* Al₂NP (112̄0) surface (R3m), 10.3-Å-thick slab: GGA-PBE calculated min. direct gap 0.805 eV
* rock-salt ScN (110) surface (Fm3̄m), 11.1-Å-thick slab: vdW-DF2 electron work function 3.23 eV
* WMoSe₂S₂ (P3m1), V_W⁰ defect (next to 6 S), 36-atom host supercell, chemical potentials taken from the elemental phases: PET-OMAD-S (machine-learned potential) (remark: doubtful: it includes the strain energy of another functional's geometry) formation enthalpy 5.81 eV
* Cs₃Rb₅O₄ (Cm): GGA-PBEsol heat of formation -0.99 eV/atom
* Cu3Au-type PtNi₃ (111) surface, 8.4-Å-thick slab: GGA-PBE density of states within about 0.2 eV of the Fermi energy 1.666 states/eV per atom, spin polarization near E_F -76.23 %, highest spin magnetic moment among all atomic sites 0.813 μ_B
* In₂Ga₂AlP₂As₃ (Cm): r²SCAN ρ 4.755 g/cm³, mean nearest-neighbour distance 2.442 Å, lattice parameter a 21.15 Å, unit-cell edge length b 4.055 Å, c-axis lattice parameter 5.776 Å, conventional-cell β 105.7 degrees
* orthorhombic NiGe (Pnma), (001) surface, 8.6 Å film: PET-OMAD-S (machine-learned potential) surface formation energy 1.48 J m-2
* Ti₂CN (112̄0) surface (R3̄m), 9.0-Å-thick slab: MACE-MPA-0 (machine-learned potential) surface formation energy 3.14 J m-2
* ceria (CeO₂) (Fm3̄m): GGA-PBE heat of formation -3.47 eV/atom [lab value: formation enthalpy = -1088.7 kJ/mol (cerianite, 298.15 K)]
* Ga3AlAs4 (Amm2), Si substituting for As (next to 1 Al and 3 Ga), 25% Si: GGA-PBE lattice parameter a 4.026 Å, unit-cell edge length b 8.204 Å, c-axis lattice parameter 11.51 Å, mean dopant-site bond length (CN = 4) 2.466 Å, relative change in volume per atom -0.509 %
* HfO₂ (100) surface (Pca2₁), 5.2-Å-thick slab: MACE-MPA-0 (machine-learned potential) surface formation energy 0.94 J m-2
* Sc₂PbSnO₆ (R3), V_Sc⁰ defect (site 1 of 2), 30-atom host supercell, chemical potentials taken from the elemental phases: rVV10 (remark: doubtful: it includes the strain energy of another functional's geometry) formation enthalpy 9.91 eV